Calculated properties

- stannite-type Cu2ZnGeTe4, zirconium-on-zinc substitution, 1-in-4 replacement: hybrid DFT (HSE06) (remark: doubtful: a missing or small moment may come from starting with too little spin, or none) net μ_spin per cell 0.020 μB, highest spin moment of any atom 0.003 μB
- rhombohedral Al3 In1 P4 (#160), neutral phosphorus-site vacancy (site 2 of 4), calculated in a cell of 32 atoms: DFT (r2SCAN) (remark: doubtful: the moment doesn't fit the electron count, so bands are partly filled on this k-mesh) net μ_spin per cell 0.778 μB, highest spin moment of any atom 0.071 μB
- tavorite LiNiSO4F, lead-on-lithium substitution, 1-in-4 replacement: DFT (r2SCAN) (remark: doubtful) net μ_spin per cell 0.345 μB, highest spin moment of any atom 1.636 μB
- akimotoite (MgSiO3), arsenic-on-silicon substitution, 1-in-8 replacement: LDA+U net μ_spin per cell 0.999 μB, highest spin moment of any atom 0.257 μB
- N2H3I3 (P21/m), neutral I vacancy (site 2 of 3), 32-atom cell: r2SCAN+D3(BJ) net μ_spin per cell 1 μB, highest spin moment of any atom 0.622 μB
- Hf4ZrS10 (P-3m1), Nb substituting for Hf (site 1 of 2), 1 in 12: rVV10 (remark: doubtful: the moment doesn't fit the electron count, so bands are partly filled on this k-mesh) net μ_spin per cell 0.625 μB, highest spin moment of any atom 0.353 μB
- monoclinic Ca1 O5 V2 (#11), bismuth-on-calcium substitution, 1-in-4 replacement: SCAN+rVV10 (remark: doubtful) net μ_spin per cell 0.046 μB, highest spin moment of any atom 1.210 μB
- epsilon-InSe, aluminum-on-selenium substitution (site 1 of 2), 1-in-16 replacement: r2SCAN+D3(BJ) (remark: doubtful: the moment doesn't fit the electron count, so bands are partly filled on this k-mesh) net μ_spin per cell 0.777 μB, highest spin moment of any atom 0.167 μB
- triclinic Al2 Cs2 O9 P2 (#2), neutral phosphorus-site vacancy, calculated in a cell of 45 atoms: DFT-PBEsol net μ_spin per cell 1 μB, highest spin moment of any atom 0.402 μB
- orthorhombic Ag2 S4 Sn1 Ti1 (#31), lithium-on-tin substitution, 1-in-4 replacement: r2SCAN+rVV10 (remark: doubtful: the moment doesn't fit the electron count, so bands are partly filled on this k-mesh) net μ_spin per cell 0.536 μB, highest spin moment of any atom 0.049 μB
- CaBi2ZrO6 (R3), Cd substituting for Bi (site 2 of 2), 1 in 8: DFT (r2SCAN) net μ_spin per cell 1 μB, highest spin moment of any atom 0.083 μB
- tetragonal O4 Sb1 Sc1 (#109), neutral scandium on the antimony site, calculated in a cell of 24 atoms: vdW-DF-cx net μ_spin per cell 1.917 μB, highest spin moment of any atom 0.506 μB
- monoclinic Ag1 Cr1 P2 S6 (#13), mercury-on-silver substitution, 1-in-4 replacement: r2SCAN+rVV10 (remark: not the ground state) net μ_spin per cell 11 μB, highest spin moment of any atom 2.743 μB
- orthorhombic Ca2 O4 Sn1 (#55), arsenic-on-oxygen substitution (4-fold site), 1-in-16 replacement: DFT (r2SCAN) net μ_spin per cell 1 μB, highest spin moment of any atom 0.484 μB
- orthorhombic Br1 Cl3 Zn2 (#25), selenium-on-chlorine substitution (site 3 of 3), 1-in-12 replacement: HLE17 net μ_spin per cell 1.008 μB, highest spin moment of any atom 0.603 μB
- hexagonal Al2 P2 Sr1 (#194), neutral aluminum on the phosphorus site, calculated in a cell of 40 atoms: DFT-PBEsol (remark: doubtful: the moment doesn't fit the electron count, so bands are partly filled on this k-mesh) net μ_spin per cell 1.778 μB, highest spin moment of any atom 0.150 μB